First-principles data

We ran DFT (r2SCAN) on ordered Cs0.75Rb0.25PbBr3 [Pm] and found that its density is 4.979 g/cm³, its mean distance to the nearest neighbour is 3.108 Å, its lattice constant a is 9.791 Å, its lattice constant b is 4.602 Å, its lattice constant c is 16.82 Å and its β of the conventional cell is 90.01 °.